Computed values

compound & space group & system & functional & remark & result \\
\hline
Ga$_3$AlP$_4$ & P-43m & Er$_\text{Al}$, ordered structure, atoms exchanged with the bulk elements & r²SCAN with HSE06 band edges & the guest's 4f shell is frozen; not checked against measurements & formation energy ΔE$_f$ with the Fermi level at the center of the bandgap 0.26 eV; q minimizing the formation energy E$_f$(q) at E$_F$ = E$_g$/2 above the VBM 0.00 e \\
GaAlSb$_2$ & P-4m2 & Hf$_\text{Al}$, ordered structure, atoms exchanged with the bulk elements & r²SCAN+rVV10 with HSE06 band edges & not checked against measurements & formation energy ΔE$_f$ with the Fermi level at the center of the bandgap 1.37 eV; q minimizing the formation energy E$_f$(q) at E$_F$ = E$_g$/2 above the VBM 1 e \\
CuAu-I GaAlAs$_2$ & - & Pd$_\text{Al}$, ordered structure, atoms exchanged with the bulk elements & rev-vdW-DF2 with HSE06 band edges & not checked against measurements & formation energy ΔE$_f$ with the Fermi level at the center of the bandgap 2.33 eV; q minimizing the formation energy E$_f$(q) at E$_F$ = E$_g$/2 above the VBM -1 e \\
Ga$_7$AlAs$_8$ & F-43m & S$_\text{As}$, ordered alloy, 16e site, 1Al+3Ga neighbours, mean bond 2.45 Å, μ$_i$ set to the pure elemental phases & HSE06 & not checked against measurements & formation energy ΔE$_f$ with the Fermi level at the center of the bandgap -0.27 eV; q minimizing the formation energy E$_f$(q) at E$_F$ = E$_g$/2 above the VBM 1 e; ΔE$_f$(q = +1) with the Fermi energy at the VBM -1.01 eV \\
stibnite Sb$_2$S$_3$ & Pnma & H$_\text{i}$, each chemical potential set to the energy per atom of the pure element & r²SCAN+rVV10 with HSE06 band edges & a lower state may be missing; not checked against measurements & formation energy ΔE$_f$ with the Fermi level at the center of the bandgap 0.13 eV; q minimizing the formation energy E$_f$(q) at E$_F$ = E$_g$/2 above the VBM 1 e \\
cubic dysprosium oxide & - & Ag substituting for Dy, on the 8a site with 6 O neighbours at a mean 2.28 Å, with the pure elements as reservoirs & r²SCAN with HSE06 band edges & the guest's 4f shell is frozen; not checked against measurements & formation energy ΔE$_f$ with the Fermi level at the center of the bandgap 9.47 eV; q minimizing the formation energy E$_f$(q) at E$_F$ = E$_g$/2 above the VBM -2 e \\
rhombohedral LaAlO$_3$ & - & Nb$_\text{La}$, each chemical potential set to the energy per atom of the pure element & r²SCAN with HSE06 band edges & not checked against measurements & formation energy ΔE$_f$ with the Fermi level at the center of the bandgap 5.09 eV; q minimizing the formation energy E$_f$(q) at E$_F$ = E$_g$/2 above the VBM 2 e \\
Ge4SeS3 & P-1 & Ru on Ge's site, an ordered alloy, on the 2i site with 3 S neighbours at a mean 2.44 Å, with the pure elements as reservoirs & HSE06 & a hybrid suits this metal reservoir poorly; not checked against measurements & formation energy ΔE$_f$ with the Fermi level at the center of the bandgap 0.06 eV; q minimizing the formation energy E$_f$(q) at E$_F$ = E$_g$/2 above the VBM 0.00 e; ΔE$_f$(q = 0) with the Fermi energy at the VBM 0.06 eV; ΔE$_f$(q = -1) with the Fermi energy at the VBM 1.22 eV; ΔE$_f$(q = -2) with the Fermi energy at the VBM 2.53 eV \\
rhombohedral BaTiO$_3$ & R3m & Cd$_\text{Ti}$, each chemical potential set to the energy per atom of the pure element & rev-vdW-DF2 with HSE06 band edges & not checked against measurements & formation energy ΔE$_f$ with the Fermi level at the center of the bandgap 7.31 eV; q minimizing the formation energy E$_f$(q) at E$_F$ = E$_g$/2 above the VBM -2 e \\
rhombohedral Bi$_2$Te$_3$ & R-3m & Pb$_\text{Bi}$, each chemical potential set to the energy per atom of the pure element & r²SCAN+rVV10 with HSE06 band edges & not checked against measurements & formation energy ΔE$_f$ with the Fermi level at the center of the bandgap -0.19 eV; q minimizing the formation energy E$_f$(q) at E$_F$ = E$_g$/2 above the VBM -1 e \\
Zn$_4$SeS$_3$ & P-43m & Te$_\text{Se}$, ordered structure, atoms exchanged with the bulk elements & r²SCAN with HSE06 band edges & not checked against measurements & formation energy ΔE$_f$ with the Fermi level at the center of the bandgap 0.96 eV; q minimizing the formation energy E$_f$(q) at E$_F$ = E$_g$/2 above the VBM 0.00 e \\
GaAl$_3$P$_4$ & P-43m & F$_\text{i}$, ordered structure, atoms exchanged with the bulk elements & HSE06 & a lower state may be missing; not checked against measurements & formation energy ΔE$_f$ with the Fermi level at the center of the bandgap -2.37 eV; q minimizing the formation energy E$_f$(q) at E$_F$ = E$_g$/2 above the VBM -1 e; ΔE$_f$(q = +1) with the Fermi energy at the VBM -2.26 eV; ΔE$_f$(q = -1) with the Fermi energy at the VBM -1.22 eV \\
HfSiO$_4$ & I4$_1$/amd & Pt$_\text{Si}$, each chemical potential set to the energy per atom of the pure element & HSE06 & a hybrid suits this metal reservoir poorly; not checked against measurements & formation energy ΔE$_f$ with the Fermi level at the center of the bandgap 10.74 eV; q minimizing the formation energy E$_f$(q) at E$_F$ = E$_g$/2 above the VBM -1 e; ΔE$_f$(q = +2) with the Fermi energy at the VBM 9.01 eV; ΔE$_f$(q = +1) with the Fermi energy at the VBM 9.60 eV; ΔE$_f$(q = 0) with the Fermi energy at the VBM 11.14 eV; ΔE$_f$(q = -1) with the Fermi energy at the VBM 14.37 eV \\
YAl$_3$N$_4$ & Cm & Ce$_\text{Y}$, ordered structure, atoms exchanged with the bulk elements & rev-vdW-DF2 with HSE06 band edges & not checked against measurements & formation energy ΔE$_f$ with the Fermi level at the center of the bandgap 0.89 eV; q minimizing the formation energy E$_f$(q) at E$_F$ = E$_g$/2 above the VBM 1 e \\
HfZrO$_4$ & Cmmm & Ba$_\text{Hf}$, each chemical potential set to the energy per atom of the pure element & r²SCAN with HSE06 band edges & not converged with the cell's size; not checked against measurements & formation energy ΔE$_f$ with the Fermi level at the center of the bandgap 5.98 eV; q minimizing the formation energy E$_f$(q) at E$_F$ = E$_g$/2 above the VBM -2 e \\
PbZrO$_3$ & Pbam & Cr$_\text{Zr}$, each chemical potential set to the energy per atom of the pure element & HSE06 & a hybrid suits this metal reservoir poorly; not checked against measurements & formation energy ΔE$_f$ with the Fermi level at the center of the bandgap 4.43 eV; q minimizing the formation energy E$_f$(q) at E$_F$ = E$_g$/2 above the VBM -1 e; ΔE$_f$(q = +2) with the Fermi energy at the VBM 4.56 eV; ΔE$_f$(q = +1) with the Fermi energy at the VBM 4.84 eV; ΔE$_f$(q = 0) with the Fermi energy at the VBM 5.54 eV; ΔE$_f$(q = -1) with the Fermi energy at the VBM 6.39 eV \\